Calculations on orthorhombic Si2TiW [Pmn21] (-2.4% biaxial strain in the (010) plane) with r²SCAN yield a DOS near EF (about ±0.2 eV) of 0.537 states/eV per atom, an energy relative to the unstrained structure of 18.63 meV/atom and a half-trace of the in-plane stress tensor (compression negative) of -8.406 GPa. With r²SCAN, we obtain for WMoPAs3 [Cm] an atomic volume of 16.4 Å³/atom. With LDA+U, we obtain for TmMn2Sn2 [I4/mmm] (on the lattice of TmMn2Ge2) a DOS near EF (about ±0.2 eV) of 1.007 states/eV per atom, a spin polarisation near the Fermi level of -39.53 % and a largest local magnetic moment (spin contribution) of 1.778 Bohr magnetons. With PET-OMAD-S (machine-learned potential), we obtain for tetragonal BGaTa4 [P4/mcc] a softest optical mode frequency at q = 0 (negative if unstable) of 70.65 cm⁻¹. With PBEsol, we obtain for tetragonal Hf2LaMg3 [P4/mmm] (remark: doubtful) a DOS near EF (about ±0.2 eV) of 1.047 states/eV per atom. With PET-OMat-S+D3(BJ) (machine-learned potential), we obtain for 21R-silicon carbide (+4.5% shear strain between [1-100] and [0001]) an energy relative to the unstrained structure of 10.49 meV/atom and a shear stress τ of 7.296 GPa. Calculations on monoclinic AlPRb [C2/m] (+0.8% uniaxial strain along [010]) with GLLB-SC yield an electron band mass of 0.53 m0. With optB86b-vdW, we obtain for Pt3Cu3Ga2 [Pmmm] (on the lattice of Ag3Cu3Ga2) a DOS near EF (about ±0.2 eV) of 0.273 states/eV per atom. With r²SCAN, we obtain for tetragonal FeGe3Ir4La2 [P-4m2] (remark: not the ground state) a magnetic moment of 0.28 Bohr magnetons per atom. Calculations on orthorhombic K2Mg2Rb2SiSn [Amm2] with MACE-MPA-0 (machine-learned potential) yield a softest optical mode frequency at q = 0 (negative if unstable) of 34.28 cm⁻¹. Calculations on trigonal Au4Bi3Ga3 [P3m1] with MS-PBEl yield a DOS near EF (about ±0.2 eV) of 0.398 states/eV per atom. With HSE06, we obtain for orthorhombic Ga3Pt5 [Pbam] (-3% uniaxial strain along [001]) a calculated band gap Eg of 0.00 eV. Calculations on tetragonal Ba3Bi2O7 [I4/mmm] (+3% biaxial strain in the (001) plane) with HSE06 yield a calculated band gap Eg of 0.00 eV. With r²SCAN, we obtain for tetragonal Ga2LiSc2 [P4/mbm] an incompressibility of 64 GPa. With r2SCAN+rVV10, we obtain for SnPtS4 [C2/m] (on the lattice of SnPtSe4) an average nearest-neighbour interatomic distance of 2.462 Å and an average distance from the S site to its 3 nearest neighbors of 2.532 Å. Calculations on monoclinic F3Ga2 [C2/m] with AM05 yield a calculated band gap Eg of 2.12 eV. Calculations on tetragonal CoCuNb2 [I4/mmm] with PBEsol yield a softest optical mode frequency at q = 0 (negative if unstable) of 112.6 cm⁻¹. Calculations on orthorhombic FeNb8 [Fmmm] (at 2 GPa) with HSE06 yield a calculated band gap Eg of 0.00 eV. Calculations on trigonal Pt2S5SeTi [P3m1] (-1% biaxial strain in the (0001) plane) with r2SCAN+D3(BJ) yield a (0001) out-of-plane strain of 1.452 %. Calculations on monoclinic Mg2Mn2S3Se [Cm] (+3% uniaxial strain along [001]) with r²SCAN yield a hole conductivity effective mass (directional harmonic mean) of 0.983 m0, a largest local magnetic moment (spin contribution) of 4.362 Bohr magnetons, an energy relative to the unstrained structure of 4.219 meV/atom and a longitudinal stress in uniaxial tension (+) or compression (−) of 2.016 GPa. Calculations on rhombohedral Al5P4Se [R-3m] with GAM yield a DOS near EF (about ±0.2 eV) of 0.138 states/eV per atom. Calculations on PbMnWO6 [P312] (spins up-down-up-down) with r²SCAN yield a calculated band gap Eg of 1.37 eV. With HSE06, we obtain for Ru3In2B2 [Cmmm] a softest optical mode frequency at q = 0 (negative if unstable) of -39.22 cm⁻¹. Calculations on orthorhombic AgBaBiPdSb [Pma2] (at 3 GPa) with PBEsol yield a DOS near EF (about ±0.4 eV) of 0.375 states/eV per atom.